Within DFT-r2SCAN, an added oxygen atom in amorphous TaB2 (single supercell, highest saddle of the minimax percolating path, d(Ta) = 1.86, 1.95 Å, d(B) = 2.19 Å, ZPE-uncorrected) (remark: not checked against measurements; one hop may have a higher saddle; for H in metallic glasses such barriers are mostly above the measured ones; a learned potential made the glass) is found to have an energy barrier to permeation per permeating atom measured from gas-phase O2 (S = 1) of 1.21 eV and an Ea for diffusion of 3.91 eV.
an added hydrogen atom in amorphous Ta50C25N25 (in one cell, at the highest saddle of the easiest endless path, with nearby atoms Ta 1.74, Ta 1.75, N 1.89, Ta 2.06 Å away, without zero-point energy) was studied in DFT-r2SCAN (remark: not checked against measurements; for H in metallic glasses such barriers are mostly above the measured ones; a learned potential made the glass), where its activation energy for permeation per atom relative to H2 gas equals 1.04 eV and its Ea for diffusion equals 1.63 eV.
an added nitrogen atom in amorphous Ru80P20 (in one cell, at the highest saddle of the easiest endless path, with nearby atoms Ru 1.92, Ru 1.92, Ru 1.99, Ru 2.31, Ru 2.45 Å away, without zero-point energy) was studied in DFT-r2SCAN (remark: not checked against measurements; for H in metallic glasses such barriers are mostly above the measured ones; a learned potential made the glass), where its activation energy for permeation per atom relative to N2 gas equals 1.72 eV and its Ea for diffusion equals 1.10 eV.
an extra F atom in amorphous Ta50C25N25 (in one cell, at the highest saddle of the easiest endless path, with nearby atoms Ta 2.10, Ta 2.19, Ta 2.24, C 2.36, Ta 2.40, Ta 2.57 Å away, without zero-point energy) was studied in PBEsol on rescaled r2SCAN geometries (remark: not checked against measurements; for H in metallic glasses such barriers are mostly above the measured ones; a learned potential made the glass), where its activation energy for permeation per atom relative to F2 gas equals -1.23 eV.
Within RPBE on rescaled r2SCAN geometries, an added bromine atom in amorphous Ti42Si8N50 (in one cell, at the highest saddle of the easiest endless path, with nearby atoms Ti 2.33, Si 2.39, Ti 2.49, Ti 2.55, N 2.60, N 2.65, N 2.66 Å away, without zero-point energy) (remark: not checked against measurements; an unconverged hop may be higher; for H in metallic glasses such barriers are mostly above the measured ones; a learned potential made the glass) is found to have an activation energy for permeation per atom relative to Br2 gas of 4.10 eV.
an added carbon atom in amorphous TiN (no ZPVE, mean of per-cell values) was studied in DFT-r2SCAN (remark: not checked against measurements; leaves out a cell with no converged saddle; for H in metallic glasses such barriers are mostly above the measured ones; a learned potential made the glass), where its Ea,perm per atom (diamond reference) equals 3.28 eV.
Within RPBE on rescaled r2SCAN geometries, an added boron atom in amorphous Ti35Al15N50 (in one cell, at the highest saddle of the easiest endless path, with nearby atoms N 1.43, N 1.44, Ti 2.23, Ti 2.33, Ti 2.53 Å away, without zero-point energy) (remark: not checked against measurements; a cell of the glass isn't fully settled; the settled glass's own saddles weren't calculated, which makes the barrier unsure; for H in metallic glasses such barriers are mostly above the measured ones; a learned potential made the glass) is found to have an effective permeation barrier per atom, relative to α-rhombohedral B of 2.21 eV.
an extra N atom in amorphous Ta50C25N25 (mean over cells, without zero-point energy) was studied in RPBE on rescaled r2SCAN geometries (remark: not checked against measurements; a cell of the glass isn't fully settled; the settled glass's own saddles weren't calculated, which makes the barrier unsure; leaves out a cell with no converged saddle; exchange with the host's own atoms wasn't searched, and may be easier; for H in metallic glasses such barriers are mostly above the measured ones; a learned potential made the glass), where its activation energy for permeation per atom relative to N2 gas equals 1.73 eV.